Simulation summary

1. hexagonal Nb$_2$Ni$_3$Ga (10$\bar{1}$0) in P6$_3$/mmc: r2SCAN electron work function 4.66 eV
2. InSn2S4 in Cmmm, (100) surface: r2SCAN+rVV10 electron work function 4.84 eV
3. B2 ScRh (111) in Pm$\bar{3}$m: r2SCAN electron work function 3.64 eV
4. NbAu in P4/nmm, (110) surface: r2SCAN electron work function 4.68 eV
5. monoclinic Sc$_3$ReO (001) in C2/m: r2SCAN electron work function 2.54 eV
6. monoclinic Ca$_4$Ni$_2$RuC$_5$ (111) in C2/m: r2SCAN electron work function 2.68 eV
7. monoclinic Y$_3$AsSe$_2$ (10$\bar{1}$) in C2/m: r2SCAN electron work function 2.60 eV
8. orthorhombic Ba$_7$Sn$_3$O$_2$ (110) in Cmmm: r2SCAN electron work function 2.03 eV
9. orthorhombic LiBiSnTe$_3$ (010) in Imm2: r2SCAN+rVV10 electron work function 4.58 eV
10. monoclinic BaHg$_2$Sn$_2$ (310) in C2/m: r2SCAN electron work function 3.78 eV
11. cubic La$_3$AsO (310) in Pm$\bar{3}$m: r2SCAN+rVV10 electron work function 2.81 eV
12. orthorhombic Pd$_4$InGe (110) in Pnma: r2SCAN electron work function 4.54 eV